one Ni adatom on strained Pt(111) (εxx = εyy = +1.5%) by DFT (PBEsol) → shortest distance to an Pt atom at the most stable adsorption site 2.38 Å, vertical distance above the outermost atom of the clean surface, at the minimum-energy site 1.63 Å, Bader charge at the most stable site 0.34 e, adatom spin moment magnitude (Hirshfeld) at the preferred adsorption site 0.53 μ_B, relative energy of the hcp site with respect to the fcc site 0.092 eV